Simulation summary

- Hf(NMe2)4 adsorbed on bare β-Ga2O3(010), associative (non-dissociative) adsorption at 0.73 nm⁻²: RPBE-D3//r²SCAN+rVV10 (remark: not checked against measurements; partly dissociated, with a bond stretched by over 18%; the surface is metastable, as it has a lower form; a bond of the surface opens) Ead (negative values indicate attraction to the surface) -4.38 eV
- C2H4 adsorbed on amorphous Al2O3 with 7.2 OH per nm², coverage 0.90 per nm², intact: r²SCAN+rVV10 (remark: not checked against measurements; one small patch, and a learned potential made the glass; the surface is metastable, as it has a lower form) Ead (negative values indicate attraction to the surface) -0.46 eV
- β-Si3N4(0001) with 6.0 F and 6.0 NH per nm² and adsorbed Si2H6, associative (non-dissociative) adsorption at 0.67 nm⁻²: r²SCAN+rVV10 (remark: not checked against measurements) Ead (negative values indicate attraction to the surface) -0.36 eV
- aniline adsorbed on fluorinated rutile TiO2(110), with 5.2 terminal F and 5.2 bridging F per nm², coverage 0.87 per nm², intact: RPBE-D3//r²SCAN+rVV10 (remark: not checked against measurements; its spin isn't that in which it was relaxed; the gap nearly closes, so it's sensitive to the cell and method; depends on the slab's thickness; the surface is metastable, as it has a lower form) Ead (negative values indicate attraction to the surface) -1.07 eV
- tBuNH2 adsorbed on hydroxylated monoclinic HfO2(-111), with 2.3 terminal OH and 2.3 bridging OH per nm², associative (non-dissociative) adsorption at 0.76 nm⁻²: HSE06-D3//r²SCAN+rVV10 (remark: not checked against measurements) Ead (negative values indicate attraction to the surface) -1.64 eV
- AlCl on an otherwise clean Cu(111) surface, associative (non-dissociative) adsorption at 1.14 nm⁻²: RPBE (remark: the same calculation in r2SCAN+rVV10 missed its lab check) Ead (negative values indicate attraction to the surface) -1.77 eV
- AlMe2(OiPr) adsorbed on Si(111), with one H on each top Si atom, coverage 0.87 per nm², intact: ωB97M-V//r²SCAN+rVV10 (remark: not checked against measurements; counts from the monomer, though the vapour can be largely dimers) Ead (negative values indicate attraction to the surface) -0.56 eV
- SiHMe3 adsorbed on bare Ir(111), associative (non-dissociative) adsorption at 0.98 nm⁻²: rev-vdW-DF2 (remark: the same calculation in r2SCAN+rVV10 missed its lab check; at best metastable, as a reacted form is lower in r2SCAN+rVV10) Ead (negative values indicate attraction to the surface) -0.42 eV
- atomic H adsorbed on bare Ru(10-10), coverage 1.09 per nm²: vdW-DF2 (remark: the same calculation in r2SCAN+rVV10 missed its lab check) Ead (negative values indicate attraction to the surface) -2.76 eV, adsorption energy with respect to 1/2 H2(g) -0.31 eV
- SiH3(NMe2) adsorbed on dried amorphous SiO2, with strained, exposed Si and 1.4 free OH per nm², associative (non-dissociative) adsorption at 0.69 nm⁻²: r²SCAN+rVV10 (remark: this method missed its lab check; one small patch, and a learned potential made the glass; the surface is metastable, as it has a lower form; at best metastable, as a reacted form is lower in r2SCAN+rVV10) Ead (negative values indicate attraction to the surface) -1.77 eV
- (benzene)(1,3-cyclohexadiene)ruthenium adsorbed on bare TiN(100), coverage 0.86 per nm², intact: rev-vdW-DF2 (remark: the same calculation in r2SCAN+rVV10 missed its lab check; partly dissociated, with a bond stretched by over 18%) Ead (negative values indicate attraction to the surface) -0.84 eV
- NH2 on clean InP(110), associative (non-dissociative) adsorption at 0.68 nm⁻²: r²SCAN+rVV10 (remark: this method missed its lab check) Ead (negative values indicate attraction to the surface) -1.69 eV